Calculated properties

* w-AlN, pair made of Si on the Al site and Sc on the Al site, C1 geometry, q = +1: HSE06 at r2SCAN's lattice average distance between the defect Si atom and 4 neighboring N atoms 1.770 Å
* baddeleyite-type HfO₂, Ir at an interstitial site, charge 0, spin 1/2, about C1 symmetry, nucleus: Hf with 7 O at 2.11 to 2.25 Å and 1 Ir at 2.51 Å, 2.51 Å from the atom with the most spin: DD-PBE0 on HSE06 geometries (remark: hardly checked against measurements for such a metal; this charge is never the stable one; the isotropic part lacks core polarization) Hf-177 isotropic HFCC -11.9 MHz, axial part (A∥ − A_iso)/2 of the ¹⁷⁷Hf hyperfine tensor -0.82 MHz
* fluorinated bixbyite In₂O₃(111), F areal density 3.4 × 10¹⁴ cm⁻², ligand transfer F* + Al(CH3)3 → CH3* + AlF(CH3)2, which hands CH3 to a top In atom (originally bonded to 3 O and 3 F; already with 1 CH3 in place of as many F), 1.78 nm² supercell: RPBE//r2SCAN+rVV10 (remark: not checked against measurements; the reagent may bind far more strongly at the surface's O) binding energy of the reactant on the surface before reaction (negative if bound) -0.31 eV
* stibnite Sb2S3 [Pnma], interstitial Ti: DFT-HSE06 (remark: a lower state may be missing; less sure for a partly filled d or f shell; this method missed its lab check) (4+/3+) defect level above the top of the valence band 0.75 eV, (4+/3+) defect level below the bottom of the conduction band 1.08 eV
* gaseous S(NEt2)2, name: bis(diethylamido)sulfur: G0W0@ωB97X-D3(BJ)//ωB97X-D3(BJ) electron binding energy of occupied level 13, numbered downward from the highest with degenerate levels taken together 15.2 eV, electron binding energy of occupied level 14, numbered downward from the highest with degenerate levels taken together 15.9 eV, electron binding energy of occupied level 15, numbered downward from the highest with degenerate levels taken together 16.4 eV, electron binding energy of occupied level 16, numbered downward from the highest with degenerate levels taken together 18.0 eV, electron binding energy of occupied level 17, numbered downward from the highest with degenerate levels taken together 19.6 eV
* OH-terminated α-cristobalite SiO₂(101) with 4.9 single Si-OH groups per nm², band of the bend of OH bonded to Si (mixed with the Si-O stretch of OH bonded to Si; motion of the slab's own bonds; the higher in wavenumber of 2 such; one mode per cell) at the reacting site before the step O-HfCl3* + Me2NNH2 → O-HfCl2(NHNMe2)* + HCl (earlier: HfCl4 binds at O-H and loses Cl as HCl), 1.6 nm² surface cell: r2SCAN+rVV10 (remark: such values missed their lab check in r2SCAN+rVV10) harm. freq. 971 cm^-1
* HfZrO4 [Pc], F on O's site next to W on Hf's site, polar orthorhombic phase, Hf and Zr in alternate (001) planes, charge +1, spin 1, on the O site with 2 Hf and 1 Zr at a mean 2.11 Å, about C1 symmetry, nucleus: Zr with 7 O at 2.03 to 2.29 Å, 3.38 Å from the atom with the most spin: PBEsol on HSE06 geometries (remark: hardly checked against measurements for such a metal; the isotropic part is numerically unsure by about 3 MHz; the isotropic part lacks core polarization) a_iso(⁹¹Zr) -8.97 MHz
* GaP [F4̄3m], Ga knock-on, 4-fold coordinated by P, 144 atoms in the cell, 0 K, knock-on direction ≈3° from [1̄1̄1̄] and 68° from an outward bond vector, P atom 4.0 Å ahead and 2.1 Å off that line, one run with recoil energy 9.95 eV: r2SCAN molecular dynamics potential energy relative to the perfect crystal at 5.15 fs 0.30 eV, potential energy relative to the perfect crystal at 9.52 fs 0.78 eV, potential energy relative to the perfect crystal at 11.76 fs 1.04 eV, potential energy relative to the perfect crystal at 18.68 fs 1.80 eV, potential energy relative to the perfect crystal at 25.96 fs 2.60 eV, potential energy relative to the perfect crystal at 39.29 fs 4.23 eV